At the RPBE ΔSCF on r2SCAN+rVV10 geometries level, a surface Co atom (bonded to 9 Co, and to Hf of the adsorbate; 0.1 Å below the adsorbate-free surface's top heavy atom; one of 2 alike) beside intact adsorbed HfF4 on bare Co(0001) (coverage 1.19 per nm²) (remark: its lab check passed, but had no case like this; about the mean of a spin-split line) shows a core-level Co 2p3/2 binding-energy shift (relative to the substrate's own line) of -0.13 eV. At the RPBE ΔSCF on r2SCAN+rVV10 geometries level, a surface Co atom (bonded to 7 Si, and to Si of the adsorbate; 0.4 Å below the adsorbate-free surface's top heavy atom) beside reacted SiBr4 (split into Br2Si (on Co and Si) and 2 × Br (on Co and Si)) on clean Si-Co-Si trilayer-terminated CoSi<sub>2</sub>(111) (surface coverage 0.91 nm⁻²) (remark: its lab check passed, but had no case like this; other products may be lower) shows a core-level Co 2p3/2 binding-energy shift (relative to the substrate's own line) of 0.06 eV.